First-principles data

DD-r²SCAN predicts that S on C's site next to interstitial N in 4H-SiC [P63mc] (in its lowest form at each charge) (remark: not checked against measurements) has a transition level above valence band (+1/-1) of 2.97 eV, a pressure coefficient of the transition level's height above the valence band (+1/-1) of 5 meV/GPa and a pressure coefficient of the transition level's depth below the conduction band (+1/-1) of -2 meV/GPa.
DFT-HSE06 gives Ga on In's site next to a vacancy of In in bixbyite In2O3 [Ia-3] (in its lowest form at each charge) (remark: not checked against measurements) a transition level above valence band (0/-1) of 2.18 eV, a pressure coefficient of the transition level's height above the valence band (0/-1) of -14 meV/GPa and a pressure coefficient of the transition level's depth below the conduction band (0/-1) of 51 meV/GPa.
r²SCAN with HSE06 band edges gives interstitial nickel (Ni_{i}) in ordered Mg0.25Zn0.75Se [No. 215] (ordered alloy) (remark: a lower state may be missing; less sure for a partly filled d or f shell; the host's gap may be too narrow) a transition level above valence band (+2/+1) of 0.47 eV, a transition level below conduction band (+2/+1) of 2.17 eV, a transition level above valence band (+1/0) of 1.51 eV and a transition level below conduction band (+1/0) of 1.13 eV.
DFT-HSE06 predicts that an oxygen–zirconium divacancy (VO–VZr) in ordered Hf0.5Zr0.5O2 [No. 7] (at an O site coordinated by 2 Hf and 2 Zr (mean distance 2.19 Å), magnetic moment 0 μB in charge state +2 and 1 μB in charge state +1, metastable configuration in charge state +1) has a transition level above valence band (+2/+1) of 1.44 eV and a transition level below conduction band (+2/+1) of 4.18 eV.
HISS predicts that Ca on Al's site next to a vacancy of Al in wurtzite AlN [P63mc] (net spin 1 μB at charge -1 and 2 μB at charge -2, in a metastable form at charge -1) (remark: may be a broken-symmetry spin state; the pair isn't bound at some charges; this method missed its lab check) has a transition level above valence band (-1/-2) of 2.63 eV and a transition level below conduction band (-1/-2) of 3.99 eV.
DD-r²SCAN predicts that Be on B's site next to C on B's site in BN [F-43m] (in its lowest form at each charge) (remark: the pair may not be bound; not checked against measurements) has a transition level above valence band (0/-2) of 6.17 eV, a pressure coefficient of the transition level's height above the valence band (0/-2) of 17 meV/GPa and a pressure coefficient of the transition level's depth below the conduction band (0/-2) of -14 meV/GPa.
HISS gives nitrogen substituting for oxygen (NO) in anatase (TiO2) (net spin moment: 1 μB for charge +2, 0 μB for charge +1, metastable defect configuration for charge +1) (remark: one charge is never the lowest (negative U); it has rearranged away from the named sites; this method missed its lab check) a transition level above valence band (+2/+1) of 3.49 eV and a transition level below conduction band (+2/+1) of 0.98 eV.
DD-RSH-CAM gives silver substituting for niobium (AgNb) in B-Nb2O5 (remark: less sure for a partly filled d or f shell; an unsure finite-size correction) a transition level above valence band (+6/+5) of 1.75 eV and a transition level below conduction band (+6/+5) of 3.06 eV.
DD-RSH-CAM gives Ni on Zn's site in Zn2SnO4 [P4122] (on the 4a site with 6 O neighbours at a mean 2.13 Å) (remark: less sure for a partly filled d or f shell; the host's gap may be too wide; this method missed its lab check) a transition level above valence band (+2/+1) of 0.58 eV, a transition level below conduction band (+2/+1) of 4.20 eV, a transition level above valence band (+1/0) of 1.58 eV and a transition level below conduction band (+1/0) of 3.20 eV.
HSE06 on r²SCAN geometries predicts that sp²-bonded a-BN with one extra Ir atom (averaged over the lowest-energy site in each cell) (remark: not checked against measurements; the glass is a bond-switching model; the guest binds to a flaw of the glass in some cells) has a transition level above valence band (+1/0) of 1.18 eV and a transition level above valence band (0/-1) of 1.89 eV.
dielectric-dependent range-separated hybrid r²SCAN predicts that substitutional Cl on the S site in a freestanding pentagonal PdS2 monolayer (remark: a charge is only barely stable; such values missed their lab check) has a transition level above valence band (+1/0) of 0.11 eV, a transition level below conduction band (+1/0) of 2.65 eV and a transition level relative to the vacuum level (+1/0) of -6.42 eV.
r²SCAN with HSE06 band edges gives rhenium substituting for aluminum (ReAl) in YAG (Al5Y3O12) (site 16a, first coordination shell 6 × O, average site–O distance 1.92 Å) (remark: spin-orbit coupling matters here, and is left out; less sure for a partly filled d or f shell; an unsure finite-size correction; the host's gap may be too narrow) a transition level above valence band (+3/+2) of 1.48 eV and a transition level below conduction band (+3/+2) of 4.77 eV.
DFT-r2SCAN predicts that tin substituting for phosphorus (SnP) in GaP (N↑ − N↓ equivalent to 1 μB at q = 0 and 0 μB at q = -1) (remark: this method missed its lab check) has a transition level above valence band (0/-1) of 0.37 eV and a transition level below conduction band (0/-1) of 1.47 eV.
DFT-HSE06 gives strontium substituting for gallium (SrGa) in ordered Ga0.25Al0.75P [No. 215] (ordered alloy) (remark: not checked against measurements) a transition level above valence band (+1/0) of 0.12 eV, a transition level below conduction band (+1/0) of 2.19 eV, a transition level above valence band (0/-1) of 0.65 eV and a transition level below conduction band (0/-1) of 1.65 eV.
DD-RSH-CAM predicts that Si on O's site in tetragonal BaTiO3 [P4mm] (on the 1b site with 2 Ti neighbours at a mean 2.05 Å) (remark: the perfect host is probably unstable at 0 K; a charge may not be stable) has a transition level above valence band (+4/+2) of 3.61 eV and a transition level below conduction band (+4/+2) of 0.70 eV.
DD-RSH-CAM gives Nb on In's site in InAlP2 [P-4m2] (remark: less sure for a partly filled d or f shell; a charge may not be stable) a transition level above valence band (+2/+1) of 0.16 eV and a transition level below conduction band (+2/+1) of 2.22 eV.
r²SCAN+rVV10 + SOC gives WSe2 (2H, freestanding monolayer, 4% biaxial tension) with Ta in place of one W atom (remark: a carrier spreads over the cell; such values missed their lab check) a transition level above valence band (0/-1) of 0.38 eV, a transition level below conduction band (0/-1) of 0.58 eV and a transition level relative to the vacuum level (0/-1) of -4.88 eV.
DFT-HSE06 predicts that the carbon-phosphorus pair (CP–PIn) in InP (charge-state-specific ground-state geometry) has a transition level above valence band (0/-1) of 1.32 eV, a pressure coefficient of the transition level's height above the valence band (0/-1) of 57 meV/GPa and a pressure coefficient of the transition level's depth below the conduction band (0/-1) of 31 meV/GPa.
r²SCAN+rVV10 with HSE06 band edges gives interstitial Co in monoclinic As2Se3 [P21/c] (remark: a lower state may be missing; less sure for a partly filled d or f shell; a charge may not be stable) a transition level above valence band (+1/0) of 1.31 eV, a transition level below conduction band (+1/0) of 0.68 eV, a transition level above valence band (0/-1) of 1.36 eV, a transition level below conduction band (0/-1) of 0.64 eV, a transition level above valence band (-1/-2) of 1.94 eV and a transition level below conduction band (-1/-2) of 0.06 eV.
DFT-HSE06 predicts that strontium substituting for gallium (SrGa) in ordered Ga0.5Al0.5Sb [No. 115] (ordered alloy) (remark: spin-orbit coupling matters here, and is left out; may be too deep; not checked against measurements) has a transition level above valence band (0/-1) of 0.19 eV and a transition level below conduction band (0/-1) of 0.90 eV.
r²SCAN with HSE06 band edges gives interstitial ruthenium (Ru_{i}) in Dy2O3 [No. 206] (remark: a lower state may be missing; less sure for a partly filled d or f shell; an unsure finite-size correction; the host's gap may be too narrow) a transition level above valence band (+4/+3) of 0.67 eV, a transition level below conduction band (+4/+3) of 4.79 eV, a transition level above valence band (+3/+2) of 1.51 eV and a transition level below conduction band (+3/+2) of 3.94 eV.
DFT-r2SCAN gives arsenic substituting for oxygen (AsO) in monoclinic ZrO2 (3-fold Zr-coordinated O site, mean distance 2.09 Å, total magnetic moment 0 μB for q = +3 and 1 μB for q = +2, metastable configuration for q = +3) (remark: it has rearranged away from the named sites; one charge is never the lowest (negative U); this method missed its lab check) a transition level above valence band (+3/+2) of 2.03 eV and a transition level below conduction band (+3/+2) of 2.12 eV.
DFT-HSE06 gives the aluminum-tantalum pair (AlHf–TaHf) in baddeleyite-type HfO2 (charge-state-specific ground-state geometry) (remark: the pair may not be bound; its two charges lie on unlike sites or axes; not checked against measurements) a transition level above valence band (-1/-2) of 5.37 eV, a pressure coefficient of the transition level's height above the valence band (-1/-2) of 21 meV/GPa and a pressure coefficient of the transition level's depth below the conduction band (-1/-2) of -20 meV/GPa.
DFT-HSE06 predicts that a Ce atom occupying a Ge lattice site in quartz-type germanium dioxide (remark: less sure for a partly filled d or f shell; the host's gap may be too narrow; not checked against measurements) has a transition level above valence band (0/-1) of 4.75 eV and a transition level below conduction band (0/-1) of 0.83 eV.